At the rev-vdW-DF2 level, the neutral Hf vacancy in Hf6N8Sc (space group Fm-3m) (30-atom supercell) shows an electronic DOS in a window of about ±0.4 eV centered on the Fermi energy of 0.102 states/eV per atom.
At the DFT (LDA) level, TaCo4Al3 (space group I4/mmm) shows an electronic DOS in a window of about ±0.4 eV centered on the Fermi energy of 0.631 states/eV per atom, a degree of spin polarisation around EF of 10.67 % and a highest spin magnetic moment among all atomic sites of 0.468 μ_B.